Calculated properties

## TlMnVF6 (space group C2)
r2SCAN+U results
effective valence band density of states (300 K): 6.2e+20 cm⁻³
separation of the two highest valence bands in the VBM spin channel: 0.01 eV
energy spacing ΔE between the α- and β-spin valence-band tops: 1.90 eV

## Y2Rh4ZnGe3 (space group P-4m2)
DFT-r2SCAN results
Ge 4s PDOS per atom integrated over occupied states: 1.4
occupied Ge 4s band centre relative to E_F: -9.52 eV
Ge 4p PDOS per atom integrated over occupied states: 2.9
occupied Ge 4p band centre relative to E_F: -3.74 eV

## TiLiSi2O6 clinopyroxene (space group C2/c)
DFT-HSE06 results
calculated energy band gap: 2.91 eV

## Y2Fe3Al (space group P63/mmc)
DFT-r2SCAN results
principal EFG component V_zz at the Y site: 0.20 ×10²¹ V/m²
EFG asymmetry (Y): 0.00
principal EFG component V_zz at the Fe site: -5.54 ×10²¹ V/m²
EFG asymmetry (Fe): 0.01
principal EFG component V_zz at the Al site: -1.01 ×10²¹ V/m²
EFG asymmetry (Al): 0.00

## CuIr3Ca2Ge4 (space group P-4m2)
DFT-r2SCAN results
density of states at the Fermi level: 0.52 per eV per atom

## FrAuUTe3 (space group Cmcm)
r2SCAN+rVV10 results
electron DOS effective mass: 3.2 m_0
conduction band effective density of states N_c at 300 K: 1.4e+20 cm⁻³
splitting between the lowest CB and the next like-spin CB: 0.14 eV
m_h: 4.9 m_0
hole density-of-states effective mass: 6.9 m_0
effective valence band density of states (300 K): 4.6e+20 cm⁻³

## Ac2SrH8 (space group Immm)
DFT-r2SCAN results
hull distance: 0.0 meV atom⁻¹
cohesive energy: 3.18 eV atom⁻¹
density ρ: 6.13 g/cc
SOC-corrected formation energy: -0.675 eV atom⁻¹

## MoLaON2 (space group P21/c)
DFT-r2SCAN results
cell volume per atom: 12.7 Å^3/atom

## Mo2PuNaO8 (space group I-4)
DFT-HSE06 results
calculated energy band gap: 2.40 eV

## IrEu4 (space group I41/amd)
DFT-r2SCAN results
principal EFG component V_zz at the Eu site: -5.82 ×10²¹ V/m²
EFG asymmetry (Eu): 0.86
magnitude of C_Q(Eu): 127 MHz
highest-frequency Eu NQR line: 34.4 MHz

## BaW2O12P2 (space group P21/c)
DFT-r2SCAN results
effective mass of electrons at an angle of 27° to [10−1]: 2.7 m_0
conduction-band effective mass along the [101] axis: 11 m_0
electron effective mass along [010]: 22 m_0

## Sn3BiBa4O12 (space group Im-3m)
DFT-r2SCAN results
DOS at E_F with SOC: 0.14 per eV per atom

## Na3Ac2(BO3)3 (space group Amm2)
DFT-r2SCAN results
O 2p PDOS per atom integrated over occupied states: 4.9
DOS-weighted average of E − E_VBM over occupied O 2p states: -2.17 eV

## NpCs2O2Se2 (space group C2/m)
r2SCAN+rVV10 shifted to the HSE06 gap results
refractive index at 589 nm in a direction 17° from the a axis: 2.04
refractive index at 589 nm at 12° to the c axis: 2.60
RI at 589 nm (along b): 4.59

## LaAu2Zn (space group Cmcm)
DFT-r2SCAN results
magnitude of C_Q(Zn): 11.3 MHz
highest-frequency Zn NQR line: 3.37 MHz

## MnFe2Zn (space group P4/mmm)
DFT-r2SCAN results
principal EFG component V_zz at the Zn site: -4.38 ×10²¹ V/m²
EFG asymmetry (Zn): 0.00
magnitude of C_Q(Zn): 12.9 MHz
highest-frequency Zn NQR line: 3.88 MHz